HSE06 on r2SCAN geometries run on amorphous form of InGaZnO4, O atom (bonded to 1 In, 1 Ga and 1 Zn; 2.63 Å from the defect) at interstitial H (charge -1; as a hydroxyl; nearest metals In at 2.6 Å, Zn at 2.6 Å, Ga at 2.7 Å, In at 2.7 Å and In at 2.7 Å) (remark: such values missed their lab check; a learned potential made the glass; metals trap two of the electrons, and in HSE06 such forms are almost never as stable as charge +1; the sign means little, as η is near 1) finished: NQCC C_Q for ¹⁷O = -3.51 MHz